Relaxed structures from a DFT study of these cases:
- an O vacancy with added F near the interface of amorphous SiO2 on β-Ga2O3(-201)
- an O vacancy near the interface of amorphous SiO2 on β-Ga2O3(-201)

They can include metastable forms and reference structures, such as a clean host or a free molecule. Learned potentials proposed many of the starting structures, and made any amorphous part.

A periodic cell (FGa60O156Si33, charge +1), relaxed in r2SCAN:
250
Lattice="10.5862 0 0 0.3246 10.5813 0 0 0 27.0751" pbc="T T T"
Ga 8.04 0.561 0.349
Ga 4.144 6.79 0.288
Ga 10.312 2.862 0.592
Ga 1.811 4.731 0.662
O 9.824 1.083 0.816
O 3.561 5.128 0.859
O 5.87 7.136 0.88
O 8.1 9.359 0.863
O 9.034 6.528 1.028
O 1.46 3.012 1.129
O 2.102 0.309 1.201
O 10.822 8.856 1.224
Ga 6.426 8.805 1.268
O 6.994 1.601 1.404
O 6.34 4.444 1.439
O 3.088 7.964 1.359
O 4.159 2.348 1.457
O 9.126 3.83 1.546
O 5.179 10.073 1.482
O 0.887 5.951 1.658
Ga 0.213 0.039 2.227
Ga 4.608 4.051 2.207
Ga 9.1 8.396 2.207
Ga 5.359 1.177 2.307
Ga 7.494 3.208 2.273
Ga 6.63 6.073 2.304
Ga 2.522 2.059 2.384
Ga 1.54 7.504 2.405
Ga 3.578 9.567 2.38
Ga 9.758 5.426 2.502
O 7.259 7.956 2.944
O 9.59 9.995 3.214
O 0.852 1.465 3.297
O 1.774 9.265 3.298
O 3.533 0.698 3.432
O 5.831 2.841 3.433
O 3.041 3.621 3.42
O 8.018 5.288 3.409
O 5.142 5.636 3.39
O 10.104 7.25 3.395
O 6.399 0.059 3.603
O 8.588 2.24 3.626
O 0.19 4.352 3.713
O 4.584 8.498 3.667
O 2.371 6.491 3.778
Ga 8.088 0.548 4.072
Ga 10.296 2.643 4.131
Ga 1.903 4.773 4.235
Ga 6.253 8.993 4.207
Ga 4.096 6.829 4.254
Ga 5.638 3.059 5.238
Ga 7.84 5.183 5.238
Ga 1.636 9.37 5.179
Ga 3.447 0.911 5.266
Ga 10.004 7.277 5.254
O 5.142 1.367 5.811
O 7.352 3.513 5.79
O 1.085 7.745 5.847
O 3.298 9.8 5.832
O 9.514 5.617 5.875
O 0.178 0.011 5.97
O 7.962 0.593 5.955
O 10.192 2.778 6.011
O 6.616 6.328 5.999
O 8.793 8.443 6.028
O 2.338 2.111 6.107
O 4.487 4.206 6.099
O 1.729 4.887 6.104
O 3.891 6.988 6.103
O 6.119 9.095 6.059
Ga 8.474 2.424 6.876
Ga 9.537 10.016 6.93
Ga 6.107 0.241 6.964
Ga 7.253 7.787 7.046
Ga 0.78 1.531 7.099
Ga 10.576 4.535 7.095
Ga 5.085 5.732 7.11
Ga 2.122 6.635 7.076
Ga 4.263 8.751 7.112
Ga 2.958 3.624 7.153
O 6.848 1.848 7.802
O 9.534 1.168 7.995
O 9.015 3.898 8.116
O 3.308 5.377 8.132
O 0.569 6.073 8.14
O 5.489 7.505 8.06
O 2.722 8.169 8.124
F 7.66 9.636 8.06
O 4.946 10.309 8.094
O 1.153 3.285 8.152
O 10.441 8.94 8.226
O 1.79 0.46 8.33
O 8.277 6.762 8.291
O 4.035 2.559 8.426
O 6.138 4.67 8.359
Ga 9.954 7.278 8.829
Ga 1.539 9.383 8.847
Ga 7.842 5.071 8.91
Ga 3.469 0.884 9.015
O 7.118 1.985 9.235
Ga 5.559 3.163 9.223
Ga 9.091 1.433 9.837
Ga 5.215 7.688 9.91
Ga 0.895 3.402 10.034
Ga 3.058 5.548 9.981
O 6.957 8.039 10.331
O 9.13 10.268 10.313
O 0.232 1.781 10.523
O 4.758 5.991 10.486
O 2.568 3.9 10.619
O 1.962 6.812 10.749
O 9.763 7.353 10.694
O 4.175 8.956 10.673
O 1.29 9.452 10.68
Ga 7.444 9.748 10.706
O 3.121 1.173 10.812
O 7.635 5.171 10.79
O 10.301 4.595 10.911
O 5.903 0.407 11.109
O 5.42 3.303 11.053
O 8.219 2.295 11.43
Ga 7.901 6.987 11.588
Ga 10.184 9.206 11.58
Ga 0.438 6.202 11.685
Ga 2.675 8.412 11.697
Ga 1.398 0.729 11.839
Ga 5.576 4.997 11.928
Ga 8.74 4.126 11.997
Ga 3.472 2.866 12.064
Ga 4.578 10.538 12.115
Ga 6.329 1.947 12.267
O 8.381 8.846 12.282
O 10.314 0.168 12.644
O 6.308 6.524 12.656
O 2.848 10.032 12.69
O 0.564 7.895 12.835
O 1.816 2.337 12.877
Ga 9.087 1.43 12.984
O 4.62 1.658 12.969
O 4.063 4.501 12.96
O 1.335 5.195 13.011
O 8.905 6.011 12.955
O 3.578 7.337 12.989
O 6.875 3.698 13.277
O 5.636 9.424 13.313
O 9.629 3.145 13.406
O 7.45 0.771 13.519
Ga 2.966 5.79 13.684
Ga 5.288 7.675 13.721
Ga 7.419 9.554 13.727
Ga 0.792 3.574 13.757
Si 8.407 6.583 14.468
Si 0.533 7.897 14.473
O 7.42 7.882 14.553
Si 6.947 3.892 14.929
O 1.658 6.847 15.026
O 0.86 9.384 14.96
O 9.781 7.211 15.087
O 7.777 5.279 15.207
O 4.795 7.225 15.399
O 0.717 4.213 15.472
O 9.245 0.397 15.625
O 7.637 2.582 15.599
O 5.472 4.019 15.603
O 3.102 5.19 15.765
Si 1.47 5.512 16.005
Si 0.472 10.443 16.117
O 1.126 1.147 16.305
Si 8.093 1.266 16.418
O 3.206 2.784 16.422
Si 4.131 4.099 16.48
Si 4.822 8.019 16.77
O 3.875 9.361 16.843
O 6.844 0.332 16.875
O 6.354 8.469 17.131
Si 2.097 2.006 17.308
O 0.877 6.017 17.382
O 0.496 9.544 17.447
O 8.905 1.698 17.736
O 4.414 4.541 18.017
O 4.219 7.119 17.992
Si 6.733 9.778 17.995
O 3.001 1.055 18.223
O 8.133 4.153 18.178
O 1.279 2.971 18.327
Si 3.789 10.109 18.296
O 9.098 6.463 18.735
Si 4.836 5.898 18.84
O 6.44 6.097 18.79
Si 10.715 6.306 18.795
O 5.348 10.121 18.818
Si 8.455 2.733 18.875
Si 0.977 9.221 18.962
O 7.985 9.516 18.996
Si 7.875 5.464 19.103
O 2.569 9.44 19.154
O 0.72 7.681 19.348
O 7.067 2.224 19.544
Si 0.615 3.459 19.738
O 0.512 5.072 19.744
O 10.531 10.13 19.838
O 9.714 2.829 19.88
Si 8.982 9.799 20.256
O 4.289 5.926 20.359
O 7.864 4.966 20.639
Si 6.913 1.568 21.028
O 8.051 0.44 21.096
O 1.435 3.072 21.051
O 5.439 0.936 21.207
O 9.098 8.55 21.284
O 3.291 10.321 21.704
Si 7.28 4.344 22.023
Si 4.383 5.603 21.962
O 7.306 2.726 22.079
Si 4.133 0.83 22.151
O 5.718 4.72 22.182
O 3.532 2.305 22.273
Si 2.328 3.355 22.365
O 3.019 4.816 22.37
O 0.891 8.799 22.518
Si 9.83 8.651 22.735
Si 2.165 9.791 22.808
O 4.53 6.894 22.933
O 8.266 4.91 23.16
O 1.187 0.585 23.322
O 9.276 10.001 23.463
O 4.644 0.44 23.632
O 9.337 7.338 23.55
O 1.422 3.117 23.717
O 3.089 9.194 23.99
Si 8.287 6.215 24.113
O 6.756 6.65 24.255
Si 0.895 1.737 24.39
Si 5.235 7.159 24.4
Si 4.426 9.888 24.628
O 9.901 1.605 24.73
O 5.513 8.729 24.753
Si 9 0.224 24.86
O 7.678 0.674 25.643
O 8.755 5.784 25.584
O 4.296 6.586 25.571
O 1.626 1.45 25.829
O 9.967 9.681 25.867
O 4.088 10.547 26.072
O 0.289 7.205 26.265
O 1.849 9.37 26.296
Si 2.268 0.185 26.635
Si 0.419 8.76 26.643
O 0.176 4.606 26.677
Si 9.842 6.02 26.726

A periodic cell (FGa60O156Si33, charge +2, net moment 1 μB), relaxed in HSE06:
250
Lattice="10.5862 0 0 0.3246 10.5813 0 0 0 27.0751" pbc="T T T"
Ga 8.022 0.58 0.336
Ga 4.134 6.816 0.269
Ga 10.282 2.896 0.596
Ga 1.777 4.759 0.65
O 9.794 1.12 0.832
O 3.527 5.161 0.838
O 5.847 7.162 0.907
O 8.072 9.388 0.886
O 9.001 6.543 1.034
O 1.434 3.037 1.115
O 2.086 0.321 1.214
O 10.8 8.874 1.247
Ga 6.406 8.826 1.294
O 6.978 1.595 1.431
O 6.311 4.452 1.448
O 3.092 7.98 1.391
O 4.131 2.366 1.476
O 9.098 3.849 1.568
O 5.172 10.092 1.556
O 0.865 5.962 1.681
Ga 0.185 0.083 2.224
Ga 4.569 4.077 2.181
Ga 9.069 8.438 2.227
Ga 5.334 1.208 2.326
Ga 7.464 3.217 2.26
Ga 6.605 6.086 2.3
Ga 2.485 2.093 2.385
Ga 1.512 7.539 2.382
Ga 3.548 9.598 2.401
Ga 9.719 5.456 2.498
O 7.217 8.014 2.978
O 9.566 10.039 3.224
O 0.804 1.514 3.302
O 1.746 9.297 3.308
O 5.797 2.856 3.446
O 2.995 3.668 3.402
O 7.977 5.335 3.423
O 5.108 5.653 3.371
O 10.058 7.279 3.395
O 3.492 0.738 3.46
O 6.364 0.12 3.701
O 8.541 2.288 3.653
O 0.135 4.392 3.739
O 4.546 8.546 3.737
O 2.326 6.537 3.783
Ga 8.074 0.593 4.069
Ga 10.245 2.687 4.152
Ga 1.853 4.817 4.202
Ga 4.061 6.845 4.201
Ga 6.22 9.041 4.247
Ga 5.606 3.077 5.236
Ga 7.79 5.209 5.246
Ga 9.957 7.296 5.243
Ga 1.587 9.388 5.173
Ga 3.411 0.938 5.282
O 7.297 3.549 5.843
O 1.037 7.765 5.844
O 5.081 1.412 5.907
O 9.458 5.651 5.891
O 3.239 9.837 5.869
O 0.119 0.027 5.959
O 7.982 0.663 5.989
O 10.106 2.82 6.048
O 6.579 6.382 6.006
O 8.746 8.48 5.993
O 2.273 2.125 6.104
O 4.448 4.22 6.086
O 1.678 4.909 6.088
O 3.866 6.966 6.067
O 6.056 9.217 6.139
Ga 6.324 0.423 6.887
Ga 0.676 1.573 7.036
Ga 7.228 7.838 7.049
Ga 4.204 8.64 6.973
Ga 9.527 10.003 6.952
Ga 8.365 2.513 7.056
Ga 2.892 3.676 7.096
Ga 10.518 4.559 7.093
Ga 5.059 5.732 7.095
Ga 2.053 6.636 7.077
O 9.502 1.213 8.047
F 7.782 9.635 8.031
O 6.848 1.911 8.076
O 3.272 5.407 8.109
O 0.525 6.079 8.139
O 5.457 7.588 8.058
O 2.69 8.168 8.078
O 1.113 3.311 8.166
O 8.982 3.966 8.177
O 10.442 8.922 8.219
O 1.581 0.499 8.336
O 6.098 4.689 8.328
O 8.245 6.802 8.287
O 4.372 10.272 8.34
O 3.912 2.607 8.388
O 5.241 0.144 8.544
Ga 9.924 7.281 8.847
Ga 7.772 5.134 8.909
Ga 1.529 9.35 8.855
Ga 5.629 3.001 8.968
Ga 2.995 1.256 9.159
Ga 9.351 1.331 9.905
Ga 5.26 7.686 9.928
Ga 0.885 3.476 10.044
Ga 3.097 5.52 9.97
O 7.006 8.029 10.334
O 9.225 10.208 10.321
O 4.797 5.984 10.428
O 0.411 1.792 10.578
O 2.59 3.874 10.61
O 9.797 7.335 10.708
O 4.247 8.937 10.739
O 1.352 9.394 10.688
Ga 7.539 9.714 10.744
O 5.627 3.229 10.826
O 7.645 5.179 10.787
O 2.014 6.774 10.774
O 3.084 1.214 10.932
O 10.317 4.616 10.937
O 5.99 0.372 11.083
O 8.325 2.254 11.284
Ga 7.928 6.98 11.619
Ga 10.259 9.156 11.606
Ga 0.485 6.198 11.719
Ga 2.732 8.381 11.721
Ga 5.673 4.942 11.771
Ga 1.456 0.736 12.02
Ga 8.754 4.108 11.972
Ga 6.372 1.94 12.136
Ga 3.457 2.853 12.126
Ga 4.655 10.492 12.124
O 8.432 8.831 12.295
O 10.345 0.163 12.637
O 6.325 6.481 12.615
O 2.916 10.002 12.721
O 4.153 4.473 12.829
O 4.69 1.655 12.892
O 0.588 7.875 12.857
Ga 9.105 1.418 12.97
O 1.859 2.336 13.02
O 1.399 5.165 13.025
O 8.941 5.989 12.95
O 3.624 7.296 13.006
O 6.946 3.646 13.188
O 5.688 9.388 13.31
O 7.48 0.752 13.441
O 9.655 3.123 13.358
Ga 3.053 5.723 13.664
Ga 5.346 7.629 13.725
Ga 7.459 9.541 13.735
Ga 0.785 3.589 13.813
Si 8.43 6.547 14.461
O 7.445 7.845 14.522
Si 0.544 7.888 14.501
Si 6.958 3.846 14.86
O 1.677 6.867 15.046
O 0.835 9.389 14.957
O 9.792 7.181 15.089
O 7.776 5.233 15.153
O 4.847 7.213 15.406
O 7.639 2.547 15.546
O 5.465 3.966 15.492
O 0.69 4.253 15.496
O 9.248 0.397 15.633
O 3.122 5.156 15.655
Si 1.497 5.53 15.996
Si 0.472 10.442 16.133
O 1.131 1.141 16.318
Si 8.094 1.266 16.422
O 3.195 2.8 16.418
Si 4.158 4.086 16.423
Si 4.862 8.019 16.771
O 3.911 9.353 16.831
O 6.852 0.332 16.88
O 6.391 8.475 17.125
Si 2.113 1.996 17.318
O 0.972 6.01 17.404
O 0.501 9.529 17.445
O 8.896 1.72 17.728
O 4.476 4.568 17.93
O 4.256 7.128 17.991
Si 6.752 9.778 18.006
O 3.05 1.047 18.191
O 8.104 4.144 18.182
Si 3.813 10.097 18.284
O 1.3 2.938 18.352
O 9.143 6.426 18.714
Si 4.874 5.896 18.818
O 6.473 6.113 18.798
Si 10.761 6.29 18.797
O 5.363 10.104 18.82
Si 8.444 2.735 18.884
Si 0.99 9.213 18.96
O 7.998 9.527 19.01
Si 7.901 5.461 19.106
O 2.579 9.45 19.132
O 0.742 7.674 19.347
O 7.072 2.205 19.565
Si 0.621 3.446 19.747
O 0.549 5.057 19.742
O 10.546 10.119 19.831
O 9.714 2.837 19.867
O 4.306 5.881 20.326
Si 9.001 9.802 20.266
O 7.89 4.964 20.64
O 8.093 0.449 21.11
Si 6.937 1.557 21.055
O 1.404 3.063 21.078
O 5.485 0.888 21.267
O 9.113 8.558 21.296
O 3.323 10.29 21.724
Si 4.396 5.589 21.936
Si 7.297 4.346 22.02
O 7.321 2.73 22.088
Si 4.143 0.822 22.163
O 3.546 2.3 22.188
O 5.738 4.726 22.17
O 3.037 4.803 22.349
Si 2.347 3.345 22.352
O 0.902 8.794 22.526
Si 9.845 8.652 22.744
Si 2.176 9.784 22.812
O 4.525 6.884 22.905
O 8.275 4.917 23.16
O 1.195 0.586 23.297
O 9.303 9.998 23.487
O 9.343 7.342 23.555
O 4.576 0.506 23.687
O 1.483 3.102 23.729
O 3.072 9.202 24.022
Si 8.282 6.227 24.1
O 6.753 6.663 24.227
Si 0.933 1.724 24.381
Si 5.237 7.179 24.358
Si 4.416 9.895 24.637
O 9.941 1.607 24.741
O 5.526 8.754 24.674
Si 9.017 0.246 24.863
O 7.695 0.719 25.635
O 8.721 5.807 25.586
O 4.311 6.642 25.56
O 1.669 1.419 25.814
O 9.947 9.715 25.91
O 4.099 10.476 26.122
O 0.253 7.224 26.289
O 1.831 9.358 26.33
Si 2.273 0.163 26.646
O 10.72 4.632 26.693
Si 9.799 6.041 26.728
Si 0.392 8.775 26.662

A periodic cell (FGa60O156Si33, charge +2, net moment 1 μB), relaxed in HSE06:
250
Lattice="10.5862 0 0 0.3246 10.5813 0 0 0 27.0751" pbc="T T T"
Ga 7.999 0.591 0.345
Ga 4.117 6.823 0.276
Ga 10.26 2.897 0.622
Ga 1.75 4.771 0.668
O 9.771 1.121 0.845
O 3.5 5.174 0.847
O 5.825 7.174 0.913
O 8.055 9.403 0.908
O 1.415 3.043 1.119
O 8.975 6.537 1.055
O 2.064 0.33 1.211
Ga 6.387 8.836 1.3
O 10.763 8.885 1.267
O 6.954 1.626 1.414
O 3.065 7.993 1.382
O 4.113 2.382 1.47
O 6.292 4.479 1.455
O 5.151 10.107 1.535
O 9.083 3.844 1.604
O 0.843 5.969 1.712
Ga 4.55 4.093 2.184
Ga 0.146 0.086 2.251
Ga 5.319 1.219 2.308
Ga 7.437 3.231 2.277
Ga 6.577 6.104 2.321
Ga 9.039 8.459 2.268
Ga 2.468 2.098 2.38
Ga 1.506 7.546 2.391
Ga 3.529 9.614 2.389
Ga 9.694 5.462 2.524
O 7.197 8.014 2.985
O 0.782 1.521 3.306
O 1.71 9.302 3.302
O 9.532 10.05 3.279
O 3.464 0.743 3.438
O 5.783 2.883 3.432
O 2.977 3.676 3.399
O 7.951 5.325 3.44
O 5.078 5.677 3.389
O 10.011 7.283 3.431
O 6.345 0.127 3.667
O 8.511 2.28 3.693
O 4.53 8.559 3.711
O 10.699 4.396 3.764
O 2.307 6.554 3.806
Ga 8.026 0.598 4.152
Ga 10.223 2.684 4.168
Ga 1.839 4.825 4.207
Ga 4.042 6.876 4.238
Ga 6.195 9.06 4.244
Ga 5.577 3.094 5.221
Ga 1.558 9.388 5.165
Ga 3.379 0.931 5.263
Ga 7.779 5.179 5.256
Ga 9.933 7.295 5.277
O 5.054 1.43 5.823
O 3.205 9.828 5.82
O 7.265 3.534 5.864
O 9.433 5.647 5.921
O 1.009 7.779 5.872
O 0.103 0.038 5.977
O 6.566 6.347 6.016
O 7.873 0.626 6.088
O 2.26 2.13 6.096
O 10.085 2.798 6.064
O 4.435 4.236 6.097
O 1.676 4.91 6.092
O 3.852 7.024 6.1
O 8.741 8.479 6.086
O 6.107 9.172 6.114
Ga 9.507 10.033 6.941
Ga 6.022 0.406 7.043
Ga 8.306 2.449 7.04
Ga 7.187 7.806 7.033
Ga 0.707 1.567 7.065
Ga 2.892 3.656 7.102
Ga 10.506 4.533 7.083
Ga 5.03 5.758 7.096
Ga 2.076 6.655 7.058
Ga 4.206 8.783 7.069
O 4.772 10.371 7.994
O 9.489 1.21 8.059
O 6.746 1.889 8.087
O 1.095 3.312 8.146
O 3.265 5.411 8.109
O 0.539 6.064 8.128
O 5.444 7.562 8.064
O 2.687 8.185 8.127
O 8.945 3.924 8.181
O 10.4 8.943 8.237
O 8.235 6.809 8.303
F 7.599 9.639 8.311
O 1.662 0.494 8.353
O 3.896 2.611 8.416
O 6.07 4.716 8.371
Ga 9.943 7.258 8.81
Ga 1.501 9.381 8.846
Ga 7.768 5.128 8.897
Ga 3.344 0.938 8.976
Ga 5.582 3.042 8.991
O 5.703 0.675 9.838
Ga 9.361 1.401 9.892
Ga 3.092 5.546 9.944
Ga 5.207 7.727 9.897
Ga 0.959 3.448 10.002
Ga 7.76 9.523 10.344
O 9.369 10.252 10.322
O 6.956 7.945 10.36
O 4.765 6.035 10.46
O 0.405 1.817 10.593
O 2.627 3.897 10.6
O 9.809 7.328 10.683
O 1.37 9.414 10.699
O 3.132 1.116 10.832
O 7.667 5.165 10.794
O 2.016 6.792 10.766
O 4.251 8.998 10.773
O 5.617 3.251 10.883
O 10.373 4.608 10.899
O 6.334 0.391 10.957
O 8.33 2.293 11.283
Ga 7.944 6.949 11.626
Ga 10.3 9.156 11.64
Ga 0.498 6.192 11.698
Ga 2.713 8.36 11.72
Ga 5.65 4.981 11.765
Ga 1.448 0.725 11.893
Ga 8.833 4.122 11.928
Ga 3.501 2.829 11.994
O 8.456 8.823 12.195
Ga 4.49 10.457 12.218
Ga 6.431 2.075 12.271
O 6.35 6.458 12.646
O 10.365 0.167 12.654
O 4.731 1.577 12.787
O 4.172 4.429 12.838
O 2.812 9.975 12.771
O 1.919 2.311 12.929
O 0.602 7.864 12.859
Ga 9.141 1.429 12.951
O 1.425 5.162 13.001
O 8.969 5.983 12.953
O 3.643 7.285 12.996
O 5.698 9.398 13.215
O 9.698 3.129 13.331
O 6.958 3.649 13.259
O 7.485 0.771 13.377
Ga 3.079 5.699 13.649
Ga 7.482 9.543 13.599
Ga 5.366 7.635 13.711
Ga 0.854 3.556 13.759
Si 8.441 6.562 14.452
Si 0.557 7.881 14.507
O 7.467 7.88 14.459
Si 6.983 3.865 14.919
O 1.682 6.848 15.036
O 0.845 9.38 14.962
O 9.795 7.193 15.092
O 7.786 5.266 15.176
O 4.87 7.243 15.391
O 5.49 3.97 15.544
O 0.742 4.212 15.45
O 9.257 0.404 15.626
O 7.667 2.551 15.569
O 3.147 5.16 15.658
Si 1.51 5.503 15.978
Si 0.481 10.445 16.127
O 1.147 1.139 16.302
Si 8.114 1.262 16.441
O 3.208 2.799 16.422
Si 4.163 4.089 16.448
Si 4.88 8.029 16.769
O 3.924 9.36 16.828
O 6.862 0.342 16.894
O 6.409 8.48 17.123
Si 2.118 1.994 17.316
O 0.951 5.97 17.377
O 0.502 9.545 17.446
O 8.918 1.709 17.745
O 4.46 4.569 17.958
O 4.269 7.128 17.978
Si 6.762 9.78 18.013
O 3.053 1.045 18.191
O 8.103 4.13 18.186
O 1.296 2.93 18.344
Si 3.819 10.096 18.286
O 9.144 6.411 18.71
Si 4.874 5.905 18.829
O 6.475 6.104 18.799
Si 10.762 6.274 18.779
O 5.369 10.099 18.822
Si 8.451 2.726 18.898
Si 0.993 9.208 18.956
O 8.006 9.523 19.016
Si 7.901 5.45 19.11
O 2.584 9.443 19.127
O 0.751 7.662 19.31
O 7.077 2.194 19.569
Si 0.629 3.441 19.746
O 0.562 5.052 19.734
O 10.551 10.102 19.84
O 9.721 2.838 19.878
O 4.303 5.907 20.334
Si 9.005 9.795 20.277
O 7.892 4.955 20.643
O 8.095 0.445 21.114
Si 6.935 1.55 21.062
O 1.423 3.053 21.066
O 5.481 0.883 21.27
O 9.109 8.549 21.303
O 3.315 10.29 21.727
Si 4.39 5.594 21.943
Si 7.292 4.343 22.026
O 7.314 2.728 22.091
Si 4.141 0.816 22.171
O 3.549 2.297 22.208
O 5.733 4.729 22.161
O 3.033 4.799 22.345
Si 2.347 3.34 22.355
O 0.893 8.792 22.53
Si 9.837 8.646 22.755
Si 2.166 9.783 22.816
O 4.515 6.885 22.915
O 8.265 4.915 23.168
O 1.186 0.588 23.295
O 9.287 9.99 23.494
O 9.338 7.334 23.562
O 4.578 0.491 23.69
O 1.465 3.102 23.721
O 3.061 9.198 24.024
Si 8.271 6.225 24.11
O 6.742 6.665 24.222
Si 0.914 1.725 24.379
Si 5.226 7.176 24.372
Si 4.402 9.891 24.647
O 9.921 1.603 24.73
O 5.51 8.749 24.697
Si 8.995 0.245 24.869
O 7.675 0.724 25.638
O 8.7 5.811 25.598
O 4.3 6.63 25.566
O 1.646 1.425 25.812
O 9.917 9.715 25.92
O 4.07 10.482 26.122
O 0.225 7.229 26.313
O 1.797 9.366 26.335
Si 2.245 0.168 26.649
O 10.692 4.639 26.716
Si 9.77 6.046 26.75
Si 0.36 8.782 26.683
